First-principles data

Within DFT-PBEsol, a Re dopant on a Sc site in ScAl3 in Pm-3m, #221 (remark: not checked against measurements) is found to have a formation energy relative to that of Re's most stable site (extreme Al-rich limit, where a native defect costs no energy) of 0.00 eV, a formation energy relative to that of Re's most stable site (extreme Sc-rich limit, where a native defect costs no energy) of 2.75 eV and a formation energy relative to that of Re's most stable site (chemical potentials midway between their two extremes) of 1.06 eV.
A Re dopant on an Al site in AlRu in Pm-3m, #221 was studied in RPBE (remark: not checked against measurements), where its formation energy relative to that of Re's most stable site (extreme Ru-rich limit, where a native defect costs no energy) equals 0.00 eV, its formation energy relative to that of Re's most stable site (extreme Al-rich limit, where a native defect costs no energy) equals 0.00 eV and its formation energy relative to that of Re's most stable site (chemical potentials midway between their two extremes) equals 0.00 eV.